Relaxed structures from a DFT study of an ordered monolayer of the amine C12H27N (R-NH2 → RNH2*, R = dodecyl) on bare β-Ga2O3(010)

They can include metastable forms, forms that only their symmetry keeps from distorting, and reference structures, such as a clean host or a free molecule. Many lattices were held, and may come from another functional. Learned potentials proposed many of the starting structures, and made any amorphous part.

A slab (36 C, 24 Ga, 81 H, 3 N and 36 O atoms), relaxed in rev-vdW-DF2 with the first 20 atoms held:
180
Lattice="2.8843 11.8541 0 -5.7975 0 0 0 0 42" pbc="T T F"
O -4.342 0.069 1.014
O -4.298 3.641 1.036
O -1.664 3.983 1
O -1.263 7.878 1.001
O 1.372 8.219 1.035
O 1.416 11.791 1.014
Ga -4.383 1.8 1.404
Ga -0.049 4.481 1.366
Ga -2.877 7.38 1.366
Ga 1.456 10.06 1.404
Ga -1.458 0.983 2.488
Ga -2.792 4.064 2.471
Ga -0.135 7.796 2.471
Ga -1.469 10.877 2.488
O 0.099 5.854 2.574
O -3.025 6.006 2.574
O 0.068 2.008 2.723
O -2.979 2.07 2.684
O 0.053 9.79 2.684
O -2.995 9.852 2.723
O -1.489 0.005 4.12
O -1.658 4.1 4.108
O -1.313 7.782 4.114
O -1.407 11.847 4.115
O -4.292 3.892 4.198
Ga -0.039 4.965 4.243
Ga -2.951 6.942 4.215
O 1.274 7.968 4.159
Ga 1.526 9.943 4.215
Ga -4.473 1.911 4.314
O -3.02 2.062 5.642
Ga -1.506 1.023 5.673
Ga -2.844 4.007 5.65
Ga -0.204 7.841 5.7
O 0.102 9.796 5.713
O -3.031 9.892 5.682
Ga -1.461 10.909 5.678
O -0.019 5.944 5.816
O -3 5.957 5.765
O 0.186 1.724 5.88
O -1.609 3.933 7.159
O -1.491 8.122 7.238
Ga 1.564 9.959 7.153
O 1.225 11.822 7.219
O -4.364 3.785 7.27
O 1.22 7.985 7.303
Ga -0.042 4.918 7.4
Ga -2.936 6.92 7.357
O -1.471 11.506 7.439
Ga -4.733 1.765 7.633
Ga -1.634 9.819 8.315
Ga -2.868 3.996 8.573
Ga -1.741 0.97 8.793
O -3.215 2.072 8.79
O -3.201 5.843 8.788
O -3.369 9.814 8.827
O -0.285 5.916 8.927
O -0.186 1.865 9.006
Ga 0.289 7.634 8.996
O -0.439 9.254 9.552
H -1.087 4.852 9.97
H -3.538 8.5 10.041
H 0.357 10.71 10.028
H 1.921 10.995 10.072
H -3.553 6.819 10.214
H -1.114 3.199 10.258
N -1.708 4.049 10.264
N 1.024 11.489 10.273
N 1.724 7.697 10.445
H -4.464 3.893 11.217
H -3.471 2.471 11.495
C -2.363 4.336 11.551
H -2.608 5.413 11.565
C 0.864 11.842 11.706
H -4.178 0.213 11.814
C -3.622 3.513 11.828
H -0.718 10.396 11.808
H -1.858 1.07 11.857
H -0.664 7.328 11.866
C 1.407 7.925 11.864
H 1.127 8.986 11.985
H 0.471 5.991 12.12
C -0.506 11.402 12.22
H 1.65 11.324 12.284
H -1.642 4.178 12.373
C 0.273 7.047 12.386
H -3.481 7.763 12.478
H -5.136 1.728 13.322
H -0.3 3.204 13.289
C -3.957 3.547 13.321
C 0.604 2.752 13.737
H -4.068 4.596 13.66
H -1.965 9.672 13.723
C -0.577 11.325 13.745
H -3.084 3.151 13.877
C 0.103 7.18 13.902
H -2.735 11.25 13.924
H -2.022 6.782 14.026
H -1.008 5.338 14.109
H 0.292 10.743 14.111
H -3.364 0.476 14.198
H -0.01 8.248 14.172
C -1.858 10.65 14.235
H 1.033 6.841 14.401
C -1.08 6.386 14.457
H -0.834 0.936 15.268
C 0.446 2.684 15.257
H -1.706 2.468 15.367
C -0.803 1.941 15.731
H -4.456 2.194 15.687
H 0.44 3.712 15.673
H -3.238 8.73 15.696
C -1.901 10.434 15.746
H 1.742 10.285 15.902
H -2.413 4.609 16.047
C -1.178 6.386 15.983
H -3.32 6.122 16.136
H -1.009 9.853 16.055
C -3.162 9.708 16.214
H -1.821 11.409 16.265
H -0.258 5.933 16.404
H -1.203 7.426 16.361
C -2.399 5.621 16.497
H -2.183 0.072 17.248
C -0.879 1.8 17.252
H -3.03 1.615 17.411
H 0.023 1.264 17.61
C -2.127 1.064 17.739
H -0.838 2.804 17.718
H 1.253 7.789 17.704
C -3.204 9.491 17.725
H 0.442 9.348 17.898
H -3.756 3.759 18.029
C -2.457 5.493 18.019
H -2.31 8.914 18.035
H 1.192 5.301 18.192
C 1.335 8.772 18.209
H -3.121 10.469 18.237
H -1.55 4.965 18.373
C -3.699 4.752 18.517
H -2.419 6.499 18.479
H -0.623 11.03 19.238
C -2.17 0.881 19.256
H -4.321 0.733 19.441
H -1.273 0.318 19.58
C -3.424 0.157 19.747
H -2.1 1.871 19.748
H -0.057 6.891 19.742
C 1.307 8.574 19.724
H -0.844 8.464 19.928
H -5.09 2.884 20.044
C -3.734 4.574 20.035
H -3.6 7.99 20.032
H -0.088 4.45 20.238
C 0.046 7.878 20.234
H 1.408 9.559 20.221
H -2.841 4.003 20.354
C 0.805 3.868 20.542
H -3.65 5.565 20.522
H -1.965 10.118 21.248
C -0.573 11.8 21.261
H -2.739 11.699 21.491
H 0.312 11.21 21.565
C -1.846 11.1 21.736
H -3.358 0.923 21.768
H -1.398 6.043 21.782
C 0.03 7.693 21.753
H -2.132 7.643 22.036
H -0.627 2.008 22.081
C 0.785 3.672 22.059
H 0.91 7.092 22.052
H 0.156 8.677 22.24
H -1.381 3.601 22.323
C -1.247 7.025 22.261
H -4.131 3.076 22.359
C -0.491 2.993 22.557
H 0.901 4.654 22.555
H -1.842 10.936 22.825
H -1.219 6.867 23.35
H -0.471 2.838 23.647

A slab (36 C, 24 Ga, 81 H, 3 N and 36 O atoms), relaxed in rev-vdW-DF2 with the first 20 atoms held:
180
Lattice="2.8843 11.8541 0 -5.7975 0 0 0 0 42" pbc="T T F"
O -4.342 0.069 1.014
O -4.298 3.641 1.036
O -1.664 3.983 1
O -1.263 7.878 1.001
O 1.372 8.219 1.035
O 1.416 11.791 1.014
Ga -4.383 1.8 1.404
Ga -0.049 4.481 1.366
Ga -2.877 7.38 1.366
Ga 1.456 10.06 1.404
Ga -1.458 0.983 2.488
Ga -2.792 4.064 2.471
Ga -0.135 7.796 2.471
Ga -1.469 10.877 2.488
O 0.099 5.854 2.574
O -3.025 6.006 2.574
O 0.068 2.008 2.723
O -2.979 2.07 2.684
O 0.053 9.79 2.684
O -2.995 9.852 2.723
O -1.49 0.004 4.115
O -1.654 4.099 4.106
O -1.316 7.783 4.117
O -1.408 11.843 4.118
O -4.289 3.896 4.197
Ga -0.037 4.968 4.243
Ga -2.954 6.942 4.216
O 1.272 7.966 4.154
Ga 1.526 9.94 4.215
Ga -4.473 1.909 4.31
O -3.026 2.064 5.638
Ga -2.84 4.008 5.647
Ga -1.508 1.032 5.658
Ga -0.209 7.845 5.703
O 0.101 9.788 5.711
O -3.033 9.885 5.682
Ga -1.462 10.895 5.678
O -2.996 5.957 5.768
O -0.016 5.951 5.814
O 0.182 1.731 5.873
O -1.593 3.923 7.146
Ga 1.562 9.956 7.155
O 1.209 11.818 7.186
O -4.368 3.779 7.279
O 1.232 7.987 7.308
O -1.499 8.134 7.264
Ga -0.037 4.928 7.398
Ga -2.931 6.912 7.364
O -1.474 11.51 7.432
Ga -4.715 1.747 7.61
Ga -1.677 9.844 8.355
Ga -2.852 3.973 8.565
Ga -1.73 0.916 8.773
O -3.191 2.055 8.751
O -3.174 5.814 8.787
O -0.281 5.93 8.917
O 2.381 9.908 8.854
O -0.159 1.782 9.015
Ga 0.263 7.654 8.983
O -0.437 9.278 9.551
H -0.86 3.225 9.848
H -3.559 8.533 10.019
H 0.59 10.626 10.022
H -1.137 4.868 10.05
H -3.531 6.832 10.095
N -1.575 3.927 10.171
N 1.739 7.693 10.391
N 0.721 11.616 10.362
H -1.363 11.717 10.528
H 1.566 11.622 10.948
C -3.372 0.116 11.149
H -4.102 3.206 11.193
H -3.415 1.205 11.289
C -1.996 3.618 11.548
H -3.769 4.866 11.726
H -1.73 2.564 11.753
C 1.492 7.807 11.839
C -3.476 3.81 11.88
H 0.019 6.224 11.902
H -0.667 7.859 11.859
H 1.552 8.874 12.122
H -1.401 4.222 12.254
C 0.147 7.249 12.299
H -0.285 10.17 12.31
H -3.491 7.295 12.388
C -0.524 11.235 12.482
H -2.615 10.728 12.606
H 0.265 11.641 13.148
H -5.133 0.519 13.161
H 0.069 2.677 13.177
C -1.88 11.329 13.18
C -3.698 3.39 13.338
H -3.263 2.38 13.485
H 0.199 4.364 13.691
C 0.653 3.363 13.818
C 0.053 7.239 13.826
H -1.676 5.936 13.89
H -3.111 4.059 13.996
H -2.057 7.652 14.062
H 0.805 6.534 14.232
H 0.34 8.236 14.219
C -1.329 6.875 14.366
C -1.832 10.833 14.626
H -1.329 9.848 14.659
H 1.991 9.964 14.719
H -1.452 2.046 15.145
H -1.195 11.517 15.222
H 2.044 11.672 15.174
C 0.522 2.931 15.278
C 2.589 10.713 15.276
H -4.754 1.964 15.422
H -1.458 3.754 15.594
C -0.923 2.799 15.762
H -4.741 3.657 15.922
H -3.158 5.505 15.915
C -1.362 6.713 15.885
H -0.657 5.912 16.184
H -3.445 7.228 16.181
C -2.754 6.399 16.432
H -0.981 7.638 16.363
H 0.773 9.244 16.811
C -3.153 10.319 16.751
H -2.534 9.408 16.869
H -2.935 1.394 17.145
C -1.027 2.416 17.238
H 0.625 10.965 17.186
H -2.631 11.113 17.322
H -0.439 1.495 17.42
C 1.264 10.075 17.356
H -3.056 3.114 17.531
C -2.458 2.205 17.731
H -0.545 3.204 17.849
C -2.775 6.157 17.94
H -4.584 4.969 17.966
H -2.09 5.322 18.188
H 0.946 6.692 18.254
C -4.168 5.852 18.492
H -2.364 7.046 18.458
C 1.291 9.754 18.849
H -0.532 8.595 18.885
H 1.952 8.885 19.028
H -4.378 0.748 19.173
C -2.528 1.87 19.221
H -0.769 10.318 19.191
H -1.891 0.988 19.428
C -0.098 9.466 19.417
H 1.749 10.6 19.397
H -4.59 2.468 19.515
C -3.942 1.598 19.735
H -2.085 2.705 19.799
H -0.168 4.373 20.048
C -4.179 5.594 19.998
H -3.487 4.762 20.232
H -0.467 6.095 20.296
H -3.773 6.481 20.523
C 0.231 5.275 20.553
H -1.866 7.937 20.936
C -0.117 9.198 20.921
H -2.217 9.653 21.144
H -0.011 0.082 21.202
C -3.994 1.294 21.233
H 0.581 8.372 21.16
C -1.513 8.855 21.443
H -3.316 0.45 21.457
H -0.298 1.801 21.544
H 0.272 10.086 21.458
C -5.403 0.964 21.727
H -3.596 2.16 21.794
H -1.576 3.814 22.148
C 0.218 5.053 22.066
H 0.917 4.235 22.32
H -1.884 5.547 22.392
C -1.174 4.732 22.609
H 0.615 5.956 22.567
H -5.416 0.746 22.806
C -1.569 8.664 22.957
H -0.865 7.882 23.287
H -2.576 8.37 23.292
H -1.3 9.595 23.483
H -1.161 4.579 23.7

A slab (36 C, 24 Ga, 81 H, 3 N and 36 O atoms), relaxed in rev-vdW-DF2 with the first 20 atoms held:
180
Lattice="2.8843 11.8541 0 -5.7975 0 0 0 0 42" pbc="T T F"
O -4.342 0.069 1.014
O -4.298 3.641 1.036
O -1.664 3.983 1
O -1.263 7.878 1.001
O 1.372 8.219 1.035
O 1.416 11.791 1.014
Ga -4.383 1.8 1.404
Ga -0.049 4.481 1.366
Ga -2.877 7.38 1.366
Ga 1.456 10.06 1.404
Ga -1.458 0.983 2.488
Ga -2.792 4.064 2.471
Ga -0.135 7.796 2.471
Ga -1.469 10.877 2.488
O 0.099 5.854 2.574
O -3.025 6.006 2.574
O 0.068 2.008 2.723
O -2.979 2.07 2.684
O 0.053 9.79 2.684
O -2.995 9.852 2.723
O -4.306 0.006 4.093
O -1.488 0.011 4.14
O -1.632 4.075 4.109
O -1.302 7.802 4.108
O -4.236 3.896 4.163
Ga -0.007 4.934 4.228
Ga -2.926 6.94 4.218
O 1.299 7.971 4.154
Ga -4.481 1.925 4.284
Ga 1.548 9.948 4.273
Ga -1.458 10.825 5.584
Ga -1.468 1.01 5.705
O -3.039 2.038 5.714
Ga -2.796 4.025 5.66
Ga -0.132 7.832 5.651
O 0.115 9.793 5.718
O 0.144 1.9 5.797
O 0.012 5.927 5.781
O -2.967 5.962 5.766
O -3.039 9.885 5.777
O -4.259 3.877 7.198
O -1.596 3.948 7.207
O -1.386 8.018 7.237
O -1.372 11.752 7.214
O 1.313 7.97 7.273
O 1.398 11.842 7.287
Ga -4.453 1.862 7.397
Ga -0.036 4.902 7.368
Ga -2.923 6.909 7.375
Ga 1.576 9.928 7.386
Ga -1.419 10.33 8.35
Ga -2.946 4.074 8.623
Ga -1.4 1.165 8.74
Ga -0.14 7.703 8.671
O -2.951 2.116 8.754
O 0.177 1.999 8.863
O -2.759 5.914 8.887
O 0.146 5.904 8.892
O 0.169 9.667 8.889
O -3.024 9.858 8.94
H -2.228 8.469 9.942
H 0.946 4.806 9.964
H 1.727 10.88 10.015
H -4.716 3.128 10.165
H -1.915 6.856 10.157
N -4.213 4.031 10.278
N -1.489 7.807 10.269
N 1.54 11.83 10.42
H -5.106 0.314 10.691
H 0.646 11.818 10.923
C -0.22 0.342 11.313
H -1.721 3.434 11.36
H 0.946 7.333 11.452
H -0.337 1.395 11.617
C -3.688 4.306 11.615
H -3.307 5.343 11.605
C -1.038 8.177 11.614
H -0.684 9.224 11.574
H -2.926 2.322 12.045
C -2.57 3.371 12.071
H -0.255 6.236 12.15
C 0.081 7.291 12.143
H -3.025 10.237 12.221
H -1.889 8.15 12.327
H -4.504 4.277 12.367
C -2.997 11.298 12.536
H -0.837 11.312 12.663
H 1.934 11.451 13.207
C -1.702 11.581 13.303
H -0.132 2.866 13.418
H -4.501 0.816 13.49
C -2.112 3.746 13.482
H -1.757 4.796 13.475
H -3.311 6.871 13.545
C 0.499 7.729 13.548
H 0.845 8.781 13.509
H -1.369 1.812 14.126
C -1.019 2.863 14.082
H -2.989 3.735 14.16
H 1.246 5.816 14.23
C 1.585 6.869 14.188
H -0.392 7.727 14.208
H -1.706 9.748 14.458
C -1.596 10.836 14.633
H 0.563 10.769 14.751
H -2.448 11.131 15.277
H -0.257 4.375 15.427
C -0.287 11.102 15.377
H -3.043 0.34 15.513
H -4.426 2.438 15.467
C -0.604 3.324 15.481
H -1.821 6.543 15.618
C -3.836 7.336 15.592
H -3.515 8.396 15.553
C 0.483 2.469 16.13
H -1.496 3.339 16.137
H 0.129 1.422 16.216
C -2.737 6.499 16.242
H 1.059 7.317 16.237
H -3.042 5.433 16.251
H -0.339 9.321 16.604
C -0.205 10.413 16.738
H 1.953 10.313 16.861
H -4.548 4.028 17.422
H -1.052 10.749 17.367
H -2.921 2.095 17.521
C -4.898 2.98 17.51
C 1.108 10.673 17.478
H 1.254 11.766 17.591
H -0.36 6.231 17.724
C -2.406 6.942 17.666
H -2.123 8.013 17.661
C -3.811 2.14 18.18
H 0.009 3.017 18.168
H -4.166 1.095 18.285
H -1.551 5.052 18.287
C -1.29 6.129 18.32
H -3.32 6.873 18.289
H 1.025 8.917 18.738
C 1.17 10.01 18.854
H -2.472 9.896 18.996
H -3.054 3.721 19.451
H 0.32 10.368 19.467
H -1.413 1.811 19.582
C -3.399 2.673 19.553
C 2.478 10.269 19.602
H 2.632 11.361 19.707
C -1.02 6.542 19.766
H -0.787 7.623 19.8
H 1.053 5.922 19.867
C -2.31 1.844 20.233
H -4.29 2.715 20.208
H -2.653 0.794 20.329
H -0.097 4.674 20.355
C 0.112 5.759 20.43
H -1.949 6.414 20.357
H -3.433 8.522 20.872
C -3.275 9.613 20.983
H -1.126 9.464 21.13
H -1.602 3.43 21.52
H 0.108 1.551 21.634
C -1.914 2.373 21.613
H 1.674 9.983 21.593
C -1.966 9.854 21.735
H -1.794 10.943 21.831
C 0.327 6.135 21.897
H -3.391 5.481 22.024
H 0.542 7.218 21.968
C -0.797 1.56 22.266
H -2.803 2.376 22.27
H -1.105 0.512 22.416
H -0.616 5.976 22.453
H -4.568 4.259 22.55
C -4.346 5.339 22.558
H -2.116 8.116 23.044
C -1.948 9.203 23.117
H -0.516 1.971 23.248
H -4.193 5.643 23.605
H -0.986 9.359 23.629
H -2.741 9.619 23.76

A slab (24 C, 24 Ga, 54 H, 2 N and 36 O atoms), relaxed in rev-vdW-DF2 with the first 20 atoms held:
140
Lattice="2.8843 11.8541 0 -5.7975 0 0 0 0 42" pbc="T T F"
O -4.342 0.069 1.014
O -4.298 3.641 1.036
O -1.664 3.983 1
O -1.263 7.878 1
O 1.372 8.219 1.035
O 1.416 11.791 1.014
Ga -4.383 1.8 1.404
Ga -0.049 4.481 1.366
Ga -2.877 7.38 1.366
Ga 1.456 10.06 1.404
Ga -1.458 0.983 2.488
Ga -2.792 4.064 2.471
Ga -0.135 7.796 2.471
Ga -1.469 10.877 2.488
O 0.099 5.854 2.574
O -3.025 6.006 2.574
O 0.068 2.008 2.723
O -2.979 2.07 2.684
O 0.053 9.79 2.684
O -2.995 9.852 2.723
O -1.513 0.027 4.132
O -4.2 3.888 4.143
O -1.598 4.067 4.1
O -1.262 7.764 4.11
O -1.443 11.846 4.127
Ga -4.461 1.901 4.219
Ga 0.029 4.929 4.213
Ga -2.887 6.914 4.236
O 1.364 7.975 4.195
Ga 1.539 9.961 4.313
Ga -2.748 4.018 5.627
O 0.089 9.803 5.644
Ga -1.459 0.959 5.71
O 0.108 1.976 5.699
O -3.02 2.058 5.708
Ga -0.08 7.855 5.662
Ga -1.434 10.826 5.683
O -2.903 5.92 5.801
O 0.077 5.902 5.761
O -3.128 10.133 5.888
O -4.141 0.022 7.226
Ga -4.473 1.888 7.165
O -4.123 3.872 7.213
O -1.351 7.939 7.152
O -1.439 3.781 7.277
O 1.388 8.075 7.251
Ga 0.075 4.942 7.364
Ga -2.92 6.977 7.375
O -1.453 0.339 7.473
Ga 1.747 10.077 7.627
Ga -1.207 1.923 8.493
Ga -2.844 4.225 8.629
Ga -0.125 7.825 8.595
O 0.244 5.997 8.791
O 0.213 9.744 8.775
Ga -1.246 10.888 8.814
O -5.258 2.039 8.859
O -2.757 5.984 8.926
O -2.825 10.051 9.032
O -2.537 2.654 9.514
H -3.732 1.227 10.007
H -1.875 6.936 10.058
H 1.306 11.798 10.198
N -3.661 0.249 10.372
N -1.171 7.648 10.379
H -1.683 8.498 10.643
H -0.616 5.089 10.763
C -2.323 0.061 11.005
H -4.402 0.162 11.079
H 0.755 7.238 11.156
H 0.412 9.799 11.23
C -0.298 7.097 11.457
H -2.078 0.969 11.583
C -0.508 5.607 11.729
H -3.041 10.492 11.719
H -4.201 5.193 11.818
H 0.417 2.962 11.938
C 0.622 10.671 11.871
H -1.434 5.446 12.314
H -0.45 7.677 12.381
C 0.709 5.044 12.466
C 1.994 10.488 12.524
H 1.968 8.339 12.575
H -0.16 10.719 12.653
H -3.06 3.141 12.789
C 0.618 3.566 12.846
H 2.214 11.341 13.195
H -4.169 0.942 13.348
C 2.084 9.172 13.292
H 0.897 5.635 13.385
H -1.555 9.101 13.403
C -3.89 3.092 13.522
H -0.241 3.408 13.529
H -2.525 6.812 13.878
H 1.225 9.093 13.987
C -3.951 1.693 14.134
C -2.422 8.957 14.076
H -1.813 1.341 14.152
H -3.627 3.81 14.326
H -0.215 7.357 14.732
C -2.369 7.555 14.684
H -4.801 1.64 14.843
H 0.037 11.012 14.831
C -2.66 1.32 14.866
H -2.322 9.722 14.868
H -1.277 5.088 15.127
C -1.073 7.22 15.419
H -3.225 7.429 15.376
H -2.438 2.107 15.613
C 0.185 11.819 15.573
H 2.331 11.593 15.725
H 1.08 5.501 15.886
C -1.061 5.789 15.958
H -0.697 11.779 16.24
H -0.915 7.934 16.251
H 1.268 9.378 16.338
H 0.002 3.26 16.352
C 1.446 11.535 16.39
C 0.257 5.393 16.62
H -1.889 5.666 16.683
H -3.414 3.632 17.023
H -1.304 0.482 17.143
C 1.429 10.175 17.09
C 0.256 3.966 17.168
H -2.221 9.948 17.19
H 0.485 6.101 17.441
H -4.518 1.405 17.602
C -4.207 3.555 17.791
H -3.229 7.699 17.777
H 0.56 10.127 17.775
H -0.55 3.863 17.921
C -3.089 9.874 17.873
C -4.229 2.141 18.37
C -3.104 8.494 18.531
H -3.935 4.279 18.581
H -2.938 10.655 18.641
H -3.244 1.845 18.766
H -2.169 8.293 19.078
H -4.959 2.061 19.193
H 1.86 8.406 19.247

A slab (24 C, 24 Ga, 54 H, 2 N and 36 O atoms), relaxed in rev-vdW-DF2 with the first 20 atoms held:
140
Lattice="2.8843 11.8541 0 -5.7975 0 0 0 0 42" pbc="T T F"
O -4.342 0.069 1.014
O -4.298 3.641 1.036
O -1.664 3.983 1
O -1.263 7.878 1
O 1.372 8.219 1.035
O 1.416 11.791 1.014
Ga -4.383 1.8 1.404
Ga -0.049 4.481 1.366
Ga -2.877 7.38 1.366
Ga 1.456 10.06 1.404
Ga -1.458 0.983 2.488
Ga -2.792 4.064 2.471
Ga -0.135 7.796 2.471
Ga -1.469 10.877 2.488
O 0.099 5.854 2.574
O -3.025 6.006 2.574
O 0.068 2.008 2.723
O -2.979 2.07 2.684
O 0.053 9.79 2.684
O -2.995 9.852 2.723
O -1.512 0.024 4.131
O -4.199 3.887 4.142
O -1.599 4.068 4.099
O -1.264 7.767 4.109
O -1.442 11.843 4.128
Ga -4.458 1.899 4.218
Ga 0.029 4.927 4.208
Ga -2.887 6.913 4.241
O 1.364 7.976 4.198
Ga 1.541 9.96 4.315
Ga -2.75 4.018 5.626
O 0.091 9.802 5.647
Ga -1.456 0.956 5.709
O 0.11 1.974 5.697
O -3.018 2.052 5.704
Ga -0.082 7.856 5.661
Ga -1.434 10.824 5.685
O -2.895 5.926 5.811
O 0.081 5.904 5.75
O -3.127 10.132 5.892
O -4.144 0.02 7.23
Ga -4.468 1.888 7.162
O -4.111 3.872 7.202
O -1.338 7.944 7.162
O -1.438 3.773 7.266
Ga 0.079 4.926 7.341
O 1.401 8.08 7.265
Ga -2.906 6.979 7.394
O -1.451 0.335 7.474
Ga 1.748 10.078 7.637
Ga -1.214 1.924 8.486
Ga -2.831 4.233 8.623
Ga -0.098 7.821 8.596
O -5.266 2.063 8.844
O 0.244 5.986 8.759
O 0.219 9.757 8.799
Ga -1.253 10.883 8.817
O -2.741 5.988 8.948
O -2.82 10.025 9.038
O -2.546 2.654 9.502
H -3.87 1.242 10
H -1.723 6.886 10.191
H 1.138 11.543 10.337
N -3.777 0.273 10.38
N -1.1 7.698 10.4
H -1.709 8.525 10.491
H 0.629 5.692 10.738
H -4.551 0.158 11.047
C -2.463 0.106 11.067
H -2.111 1.1 11.388
H 0.663 8.133 11.472
C -0.218 7.475 11.582
C 0.249 6.027 11.717
H -3.302 4.339 11.796
H 2.192 10.016 11.87
H -0.615 5.378 11.96
H -0.262 10.127 11.975
C 0.332 11.016 12.255
H -0.742 7.79 12.502
H -3.679 6.647 12.601
C 1.723 10.573 12.706
C -3.785 4.506 12.778
C 1.337 5.88 12.78
H -1.452 2.95 12.904
H -4.545 3.706 12.875
H 2.354 11.468 12.877
H -0.208 11.508 13.089
H -2.338 8.581 13.432
H -2.033 5.225 13.814
H 0.931 6.091 13.79
H 1.01 8.877 13.849
C -1.953 3.071 13.885
C -2.746 4.379 13.892
H -2.648 2.213 13.986
C 1.719 9.717 13.971
H -5.353 1.585 14.125
C -2.696 9.161 14.305
H -1.978 9.996 14.431
H 1.337 10.315 14.819
H -0.223 3.884 14.89
H -3.244 4.5 14.875
H -0.928 7.141 14.898
C -0.914 3.025 15.007
C -0.097 1.735 15.08
H -0.78 0.869 15.188
H -3.499 0.292 15.449
H -3.39 7.439 15.411
C -2.66 8.262 15.539
C -1.275 7.673 15.807
H -1.425 3.182 15.978
H -0.551 8.494 15.972
H -4.222 2.62 16.118
C -4.897 1.751 16.239
C -4.055 0.483 16.388
H 0.558 5.674 16.359
H -2.996 8.833 16.427
H -1.838 11.464 16.534
H -1.927 5.866 16.796
H 1.267 10.943 16.872
C -1.234 6.707 16.99
H 0.349 1.927 17.184
C 0.164 6.158 17.274
H -2.398 1.434 17.402
H 0.85 7 17.492
C -3.071 0.569 17.558
H -3.757 4.189 17.813
C 0.642 11.154 17.755
H -1.62 7.216 17.895
H -0.008 10.278 17.917
H -0.451 4.298 18.198
C 0.211 5.157 18.429
H -3.635 0.787 18.483
H 1.313 11.239 18.624
C -4.177 4.648 18.728
H -3.523 5.508 18.962
H -0.209 5.627 19.34
H -4.77 2.77 19.665
C -4.13 3.642 19.876
H -3.108 3.272 20.052
H -4.488 4.096 20.815

A slab (24 C, 24 Ga, 54 H, 2 N and 36 O atoms), relaxed in rev-vdW-DF2 with the first 20 atoms held:
140
Lattice="2.8843 11.8541 0 -5.7975 0 0 0 0 42" pbc="T T F"
O -4.342 0.069 1.014
O -4.298 3.641 1.036
O -1.664 3.983 1
O -1.263 7.878 1
O 1.372 8.219 1.035
O 1.416 11.791 1.014
Ga -4.383 1.8 1.404
Ga -0.049 4.481 1.366
Ga -2.877 7.38 1.366
Ga 1.456 10.06 1.404
Ga -1.458 0.983 2.488
Ga -2.792 4.064 2.471
Ga -0.135 7.796 2.471
Ga -1.469 10.877 2.488
O 0.099 5.854 2.574
O -3.025 6.006 2.574
O 0.068 2.008 2.723
O -2.979 2.07 2.684
O 0.053 9.79 2.684
O -2.995 9.852 2.723
O -1.494 0.007 4.14
O -1.625 4.071 4.081
O -1.292 7.805 4.125
O -1.421 11.849 4.097
O -4.25 3.893 4.153
Ga -0.013 4.949 4.225
Ga -2.919 6.943 4.227
O 1.31 7.979 4.165
Ga -4.491 1.907 4.288
Ga 1.559 9.952 4.28
Ga -2.817 4.002 5.591
Ga -1.468 10.87 5.625
Ga -1.495 1.001 5.71
O -3.056 2.022 5.695
Ga -0.109 7.842 5.665
O 0.106 9.798 5.746
O 0.142 1.836 5.806
O 0.033 5.942 5.774
O -2.922 5.953 5.777
O -3.056 9.923 5.807
O -4.281 3.833 7.142
O -1.557 3.906 7.079
O 1.387 7.949 7.236
O -1.577 0.027 7.318
Ga -0.013 4.889 7.349
O -1.355 8.062 7.339
O -1.418 11.677 7.308
Ga -2.828 6.89 7.398
Ga 1.504 9.973 7.406
Ga -4.551 1.81 7.453
Ga -1.522 10.055 8.273
Ga -2.857 4.059 8.431
Ga 0.195 7.643 8.726
Ga -1.496 1.177 8.794
O -3.014 2.239 8.814
O 0.096 1.984 8.902
O -3.014 5.808 8.894
O -0.177 5.867 8.854
O 0.095 9.603 8.914
O -3.145 9.863 8.969
H -3.726 8.449 10.145
H 1.738 10.986 10.112
H -3.872 6.77 10.264
N 1.422 7.671 10.38
N -1.516 0.043 10.481
H -3.886 1.557 10.734
H -0.49 11.011 10.864
H -0.745 0.478 11.005
H -1.191 7.197 11.014
C 0.183 11.724 11.367
C -3.425 1.179 11.661
H -0.19 5.921 11.686
C 0.761 7.859 11.684
C -0.475 6.978 11.832
H 0.481 8.922 11.757
H -0.009 2.548 11.935
H -2.692 1.945 11.981
H 0.515 11.248 12.311
H -5.151 0.163 12.5
H 1.466 7.646 12.509
H -2.329 8.875 12.509
C -4.492 1.025 12.743
C 0.465 2.294 12.905
H -4.656 3.143 13.129
H -1.89 3.751 13.24
H -2.004 6.424 13.237
C -1.182 7.161 13.175
C -1.768 8.558 13.412
H -0.963 9.305 13.547
H -4.026 0.763 13.714
H -1.281 1.35 13.783
H 1.792 10.124 13.861
C -0.593 2.191 14.003
H -0.489 6.909 14.002
C -1.402 3.474 14.196
H -0.711 4.306 14.433
H -3.417 7.746 14.544
H -3.781 4.919 14.59
C -2.697 8.584 14.627
C 2.316 9.882 14.808
H -0.1 1.927 14.96
H -2.786 10.724 14.994
H -3.145 2.523 15.06
H -0.076 11.287 15.189
C -2.455 3.356 15.298
C -3.265 4.633 15.529
H -2.109 8.38 15.542
H 0.612 8.94 15.745
H -2.576 5.467 15.764
C 1.292 9.793 15.941
H 0.174 6.064 15.982
C 0.464 11.062 16.13
H -1.957 3.071 16.245
H -1.746 0.069 16.305
H 0.815 3.658 16.415
H -4.797 0.598 16.512
C -4.293 4.492 16.653
C 0.692 5.761 16.913
H 1.816 9.549 16.886
H -1.209 10.093 17.099
H 1.378 6.593 17.163
C -0.544 10.96 17.276
H -1.706 7.179 17.393
C -4.278 0.364 17.462
H -3.773 4.196 17.585
H -3.619 1.229 17.668
H -0.906 1.741 17.83
H -1.028 4.774 17.778
C -0.34 5.602 18.032
H -0.005 10.741 18.219
C -1.142 6.877 18.292
H 2.712 11.225 18.367
C -5.314 0.235 18.58
H -0.48 7.716 18.563
C -0.365 1.494 18.759
H 0.262 2.363 19.015
H 0.178 5.294 18.959
H -1.867 6.742 19.11
H -1.913 11.851 19.528
H -1.112 1.371 19.558
